Simulation summary

- cubic MoNi7 [#225], neutral nickel antisite on the molybdenum site (NiMo), 32-atom host supercell, Ni-rich regime: DFT-PBEsol formation energy -0.27 eV
- Zn5S3Te2 [Cm], neutral Te-on-Zn antisite (site 2 of 5), 30-atom cell, from the pure elements: DFT (LDA) (remark: doubtful: it includes the strain energy of another functional's geometry) formation energy 2.66 eV